Simulation summary

Calculations on low-temperature lithium orthoarsenate ((001) biaxial strain, ε∥ = +1.5%, ε⊥ = 0) with r2SCAN+D4 yield an electron band mass of 0.60 m_e. Calculations on a freestanding sheet of indium trichloride (InCl3) (same cell size and shape as InBr3) with DFT-r2SCAN (remark: doubtful) yield a reciprocal of the direction-averaged inverse hole effective mass of 5.787 m_e.